First-principles data

A neutral cadmium-site vacancy in CdBe₃SSe₃ in R3m (32-atom supercell, elemental reference states) was studied in SCAN (remark: doubtful: it includes the strain energy of another functional's geometry), where its defect formation enthalpy ΔHf equals 2.8 eV.
Phosphorus-site germanium in Mg₂PBr in R3m (on 1 of 7 sublattice sites) was studied in PBE, where its lattice constant a equals 4.302 Å, its cell length c equals 21.59 Å, its mean distance between the dopant and its 4 nearest neighbours equals 2.612 Å and its relative change in volume per atom equals 1.646 %.